the reaction iPr-dad* → CH3CH(CH3)NCHCNCH(CH3)CH3* + H* on Si-terminated NiSi2(111), iPr-dad: 1,4-diisopropyl-1,4-diazabutadiene / RPBE//rev-vdW-DF2 / barrier height from the adsorbed reactant to the transition state: 1.32 eV / apparent activation energy relative to the gas-phase reactant: 0.43 eV
gaseous MgCpBr⁺, doublet, cation of: bromo(cyclopentadienyl)magnesium / ωB97X-D3(BJ) / Mg partial atomic charge (Hirshfeld): 0.67 e / net Hirshfeld charge on the C₅H₅ ligand: 0.57 e / Br partial atomic charge (Hirshfeld): -0.25 e / Mg Hirshfeld spin population: 0.06 / Hirshfeld spin population on the Cp ligand: 0.93 / Br Hirshfeld spin population: 0.01
TiN(001)/a-HfO$_{2}$/a-SiO$_{2}$/TiN(001) with 1.7 nm⁻² of excess O, O atom (bonded to 2 Si at 1.66 to 1.68 Å and 1 Ti at 2.41 Å; 2.3 Å into the amorphous SiO2 from the electrode's outer plane) in a stack / PBEsol ΔSCF on r2SCAN geometries (remark: atoms' shifts narrowly missed their lab check; one small model of the interface; the oxide's binding energies are probably too high) / O 1s core-electron binding energy (CEBE) from the Fermi level, with one-line calibration to experiment: 532.98 eV
bare Cu(111), reaction [C2H3O2]* + MoO2Cl2 → Cl* + [C2H3O2]MoO2Cl* at a full inhibitor layer of acetic acid (bound by AcOH → C2H3O2* + ½ H2; 6.7 per nm²), 1.48 nm² cell / optB88-vdW//r2SCAN+rVV10 (remark: not checked against measurements; from a constrained structure, not a true saddle; the top may be a constrained point on the way into the layer) / transition-state level, with the zero of energy at the separated reactants: 0.10 eV
native oxide of tungsten, modeled as amorphous WO$_{3}$ with 4.1 OH per nm², inhibitor layer of bis(dimethylamino)dimethylsilane (bound by SiMe2(NMe2)2 + 2 H* → SiC4H13N* + C2H7N), 1.46 nm² supercell / HSE06-D3(BJ)//r2SCAN+rVV10 (remark: r2SCAN+rVV10 missed its lab check on layers' densities and losses; one patch of a glass that a learned potential made; the first product reacted further) / areal density at saturation (limit: no sites left, or further molecules bound more than 1.1 eV less strongly than the first): 1.4 molecules per nm²
gas-phase dissociative ionization e⁻ + NbO(OMe)2 → NbO(OMe)⁺ + OCH3 + 2 e⁻ / B2GP-PLYP-D3(BJ)//ωB97X-D3(BJ) (remark: not checked against measurements) / thermodynamic threshold energy at 0 K: 11.81 eV
CH$_{3}$I* → CH$_{3}$* + I* on Mo(111) / rev-vdW-DF2 / length of the breaking C-I bond in the transition state: 2.38 Å / imaginary frequency of the transition state (magnitude, rigid slab): 104 cm-1 / net charge on the adsorbate at the saddle point (Bader partitioning): -0.25 e / zero-point energy correction to the forward activation energy: -0.04 eV
a-InGaZnO$_{4}$ model prepared by cooling at 3 K/ps, O atom (neighbours Ga at 1.81 Å (which has 4 O), Zn at 1.88 Å (4 O), In at 2.10 Å (5 O); 3.72 Å from the defect) at an O vacancy holding one H (charge -1; as H on metal; the missing O was bonded to 2 In and 1 Zn; nearest metals Zn at 1.4 Å, Ga at 1.5 Å, In at 2.4 Å, Zn at 2.9 Å and Zn at 3.5 Å) / LAK on r2SCAN geometries (remark: such values missed their lab check; a learned potential made the glass; metals trap two of the electrons, and in HSE06 such forms are almost never as stable as charge +1) / ¹⁷O C_Q: 5.20 MHz / electric field gradient asymmetry parameter: 0.39
aqueous cleavage of the Sb-O bond of Sb(OH)2-OSb(OH)2 (a cluster model of the native oxide of a III-V compound of Sb) by acid hydrolysis with H3O⁺, 3 added explicit waters, c(etchant) = 1 mol/L, along the associative path / r2SCAN-D4/SMD//B3LYP-D4 (remark: this method missed its lab check; probably too high, as the hydronium must stay beside the bond) / Δ‡G at 25 °C (greatest increase from the reactants or any preceding local minimum): 15.6 kJ mol⁻¹ / log10 of the Eyring rate constant per bond (s⁻¹) at 25 °C and 1 M etchant: 10.1
α-quartz SiO2(0001) with 9.7 geminal silanols per nm², ordered monolayer of the aminosilane C15H35NOSi (O-H* + R-SiMe2(NMe2) → O-SiMe2R* + HNMe2, R = 11-hydroxyundecyl) / BEEF-vdW on rev-vdW-DF2 geometries (remark: not checked against measurements; a small difference, which magnifies errors) / differential reaction energy per molecule from 1.95 to 2.44 molecules/nm² (negative = favorable): -1.1 eV / differential reaction energy per molecule from 2.44 to 3.25 molecules/nm² (negative = favorable): 0.8 eV
free-standing HfO$_{2}$ slab (parent phase: antipolar orthorhombic Pbca, orientation: (010), cation layers: 6), orientation given for a 10.0 × 5.2 × 5.0 Å bulk cell, each surface carrying 5 adsorbed H$_{2}$O per 50 Å² / r2SCAN on r2SCAN+rVV10 geometries (remark: not checked against measurements) / energy with respect to the bulk monoclinic (P21/c) phase and isolated H$_{2}$O at 0 K: -34.1 meV per cation / bulk energy difference ΔE, parent phase minus monoclinic (P21/c) phase: 44.1 meV per cation
the aqueous cleavage of the B-O bond of [B(OH)2F-OSiH3]⁻ (a cluster model of borosilicate glass) by OH⁻, 3 further explicit waters, etchant at 1 mol/L, dissociative path / ωB97M-V/SMD//B3LYP-D4 (remark: this method missed its lab check; continuum solvation is poor at so high a charge) / Δ‡G at 25 °C (greatest increase from the reactants or any preceding local minimum): 79.9 kJ mol⁻¹ / log10 of the Eyring rate constant per bond (s⁻¹) at 25 °C and 1 M etchant: -1.2 / log10 of the dilute-limit bimolecular TST rate constant per bond in M⁻¹ s⁻¹ at 25 °C: -1.2
clean (0001) surface of ruthenium, Si atom (in ClSi; bonded to Cl, and to 3 Ru of the surface) of reacted SiH3Cl (split into ClSi (on Ru) and 3 × H (on Ru)), θ = 0.99 nm⁻² / r2SCAN on r2SCAN+rVV10 geometries (remark: other products may be lower) / ground-state QTAIM charge of Si: 1.44 e / Bader atomic charge q(Si) in the core-hole final state, hole charge counted: 0.51 e / screening electrons gained by the adsorbate with the core hole (Bader count, which overstates charge transfer): 1.71
BN [No. 216], Co in an interstitial position (Co$_\text{i}$) / DD-RSH-CAM / r$_{min}$(Co–N), charge state q = +3: 1.83 Å / r$_{min}$(Co–B), charge state q = +2: 1.80 Å / r$_{min}$(Co–B), charge state q = +1: 1.76 Å / r$_{min}$(Co–N), charge state q = 0: 1.77 Å / r$_{min}$(Co–N), charge state q = -1: 1.69 Å
unsupported slab model of β-Ga$_{2}$O$_{3}$(100) built from 6 cation layers of the C2/m crystal, 2×1 slab supercell, top and bottom each binding 2 HCl per 35 Å² cell, (hkl) in the 12.2 × 3.0 × 5.8 Å setting / r2SCAN+rVV10 (remark: not checked against measurements) / average bond length in cation layer 1 from the surface (averaged over both surfaces): 1.955 Å / average bond length in cation layer 2 from the surface (averaged over both surfaces): 1.931 Å / average bond length in cation layer 3 from the surface (averaged over both surfaces): 1.929 Å
amorphous Al$_{2}$O$_{3}$ surface bearing 7.2 OH groups per nm², reaction Mo(MeCp)(CO)2(NO) → Mo(MeCp)(CO)(NO)* + CO (Mo(MeCp)(CO)2(NO) = dicarbonyl(methylcyclopentadienyl)(nitrosyl)molybdenum) at a full inhibitor layer of acetylacetone (enol) (bound by Hacac + OH* → C5H7O2* + H2O; 3.6 per nm²), less one molecule per cell,, in-plane cell area 1.11 nm², pressure of the gas 10 Pa / transition-state theory on optB88-vdW//r2SCAN+rVV10 (remark: not checked against measurements; one patch of a glass that a learned potential made; the slab has a lower form; with estimated vibrations) / log10 k$_{fwd}$ (k$_{fwd}$ in s⁻¹, adsorbed reactant) at 250 °C: -8.3